Computed values

α-cristobalite SiO2(101) with a single-silanol density of 4.9 nm⁻², band of the O-H stretch of weakly hydrogen-bonded OH bonded to Si (the higher in wavenumber of 2 such; 2 modes per cell) at the reacting site before the step Hf-O-H* + HfCl4 → Hf-O-HfCl3* + HCl (earlier: HfCl4 binds at O-H and loses Cl as HCl, then H2O replaces the grafted group's Cl with OH, releasing HCl (three times)), cell area 1.6 nm²
functional: r²SCAN+rVV10
remark: not checked against measurements
IR intensity per cell with the field normal to the surface: 17 km/mol